Simulation summary

With DFT (r2SCAN), we obtain for HfIrSn [P-62m] a total magnetic moment per atom of 0.00 μB per atom.

With DFT (PBEsol), we obtain for a neutral indium-site vacancy in DyPt2In [P63/mmc] (μ_In at the In-rich limit) a formation energy E_f of 2.33 eV.

With RPBE, we obtain for the (010) MnFe6Al5 surface [Cmmm] a RPBE-calculated hydrogen adsorption energy ΔE_H* of -0.48 eV, a RPBE-calculated sulfur adsorption energy ΔE_S* of -1.76 eV and a ΔE_H* − ΔE_S* (RPBE) of 1.27 eV.

With DFT (r2SCAN), we obtain for VMo [Cmmm] a calculated density of 8.47 g/cm^3, an E_hull (compound itself excluded from the hull) of 27 meV atom⁻¹, a cohesive energy per atom of 5.25 eV atom⁻¹ and a density of states at the Fermi level of 0.82 per eV per atom.

Calculations on the (121) surface of ZrTiSi2 [Pmn21] with DFT (r2SCAN) yield a γ_surf of 1.81 J/m².

With r²SCAN+rVV10, against HSE06's band edges, we obtain for a nickel-for-bismuth substitution in BiAsTe3 [P21/m] a donor ionisation energy (EC − ED) of 0.75 eV, an acceptor ionization energy ΔEA from the valence band edge of 0.37 eV and an ionization energy of the deepest defect level, measured from the nearer band edge of 0.37 eV.

Calculations on WSi15C16 [I-43m] with hybrid DFT (HSE06) yield a theoretical bandgap of 0.60 eV.

With DFT (r2SCAN), we obtain for ScAg3Zn8 [P3m1] a ΔEf of -0.14 eV atom⁻¹.

Calculations on BaNi2Sb2 [C2/m] with DFT (r2SCAN) yield a calculated density of 7.13 g/cm^3, an E_hull (compound itself excluded from the hull) of -5 meV atom⁻¹, a cohesive energy per atom of 3.89 eV atom⁻¹ and a density of states at the Fermi level of 0.65 per eV per atom.

With DFT (PBEsol), we obtain for the (0001) surface of Nb2AlB6 [P6/mmm] an electron work function of 4.66 eV.

With r²SCAN+U, we obtain for the (100) spinel MnCr2O4 surface a γ_surf of 1.52 J/m².

With DFT (r2SCAN), we obtain for the (100) SiCCl3F3 surface [P21/c] an IP of 8.01 eV.

With r²SCAN+rVV10, we obtain for the (001) Zn3Sb2 surface [P42/nmc] a γ_surf of 0.55 J/m².

Calculations on Ba2GeAs2 [P21/c] with hybrid DFT (HSE06) yield a theoretical minimum direct band gap of 1.17 eV.

Calculations on the (10-10) surface of Zr5CuBi3 [P63/mcm] with RPBE yield a ΔE_CO* (RPBE) of -2.123 eV.

With r²SCAN+rVV10, we obtain for K2PdF5 [P4/mmm] a calculated density of 3.40 g/cm^3, an E_hull (compound itself excluded from the hull) of 37 meV atom⁻¹ and a cohesive energy per atom of 3.69 eV atom⁻¹.